36H-CSi, +1.5% uniaxial strain along [0001] / HSE / ⟨ε⊥⟩: -0.127 %
Mn2B [I4/mcm] / WC / DOS within ~0.2 eV of EF: 0.818 states/eV per atom
As2CaCo2 [I4/mmm], on the lattice of YCo2As2 / r²SCAN / net spin moment: 0.32 Bohr magnetons per atom
Ge2PbSi [Pmm2], -1.5% biaxial strain in the (001) plane / GGA-PBEsol / DOS within ~0.2 eV of EF: 0.141 states/eV per atom / energy difference ΔE with respect to the unstrained lattice: 3.455 meV per atom / half-trace of the in-plane stress tensor (compression negative): -1.407 GPa
AuNaSe [P63/mmc], on the lattice of NaAuTe / PBEsol+SOC (remark: doubtful: so small a gap may close between the k-points) / calculated energy band gap: 0.02 eV
CuRu2Ti3 [P4/mmm] / PET-MAD-S 1.6 (machine-learned potential) / heat of formation: -0.56 eV atom⁻¹
PbRb2Te2 [Ibam] / HSE / unit-cell edge length a: 8.481 Å / cell parameter along the b axis: 14.71 Å / cell parameter along the c axis: 7.663 Å / theoretical density: 4.401 g/cm^3 / avg. NN distance rNN: 3.356 Å / minimum first-shell coordination distance d_min of Te: 3.149 Å
AgS2Sc [P3m1] / RPA@r2SCAN / heat of formation: -1.47 eV atom⁻¹
Ge4Lu3Sc [Cm], -1% biaxial strain in the (010) plane / MACE-MPA-0 (machine-learned potential) / cell volume per atom: 20.8 Å³/atom
COS [R3m], at 0.5 GPa / DFT-LDA / cell volume per atom: 17.3 Å³/atom
CoFeTaTi [F-43m] / GGA-PBEsol / lowest zone-centre optic mode frequency (negative when imaginary): 194.2 cm^-1
Co4Ga [I4/m], no spin / DFT-LDA / DOS within ~0.4 eV of EF: 1.714 states/eV per atom